HSE06 at r2SCAN's lattice predicts that the H–H complex (H_{i}–H_{i}) in polar orthorhombic hafnium(IV) oxide (Pca21) (charge -2, C1 symmetry, local vibrational mode: the 2nd highest of 6) has a harmonic wavenumber for a supercell of 96 lattice sites with single-k-point sampling of 1612 cm⁻¹.
PBEsol gives the band of the antisymmetric Si-C stretch of CH3 bonded to Si (mixed with the rock of CH3 bonded to Si; the higher in wavenumber of 2 such; one mode per cell) at the reacting site after the step SiMe3Cl → SiMe3* + Cl* on Si(100)-p(2×2) (clean, buckled dimers) (cell area 1.2 nm²) (remark: the product may have lower forms) a band position (harmonic approximation) of 725 cm⁻¹.
r2SCAN+rVV10 gives the band of the antisymmetric C-H stretch of CH3 bonded to N (2 modes per cell) at the reacting site after the step SiMe3(NMe2) → SiMe3* + NMe2* on pristine Rh(111) slab (cell area 1.0 nm²) (remark: such values missed their lab check in r2SCAN+rVV10; the product may have lower forms) a harmonic band position averaged over modes with intensities as weights of 3038 cm⁻¹, an anharmonicity-corrected wavenumber (Morse model) of 2875 cm⁻¹ and a harmonic frequency with H replaced by D of 2252 cm⁻¹.
r2SCAN+rVV10 gives the band of the skeletal bend at N bonded to two C and two W (mixed with the rock of CH3 bonded to N; the highest in wavenumber of 3 such; one mode per cell) at the reacting site after the step SiMe3(NMe2) → SiMe3* + NMe2* on bare W(110) (1.1 nm² cell) (remark: such values missed their lab check in r2SCAN+rVV10; the product may have lower forms) a band position (harmonic approximation) of 521 cm⁻¹ and a harmonic frequency with H replaced by D of 442 cm⁻¹.